Computed values

According to r2SCAN+rVV10, a neutral Cu-site vacancy in gillardite (Cl$_{2}$Cu$_{3}$H$_{6}$NiO$_{6}$) (36-atom cell, from the pure elements) (remark: doubtful: it includes the strain energy of another functional's geometry) has an energy of formation of 2.92 eV.

According to r2SCAN+SOC, a neutral Pd vacancy in Sc4PdNi2Cu (R-3m) (32-atom cell, from the pure elements) has an energy of formation of 2.23 eV.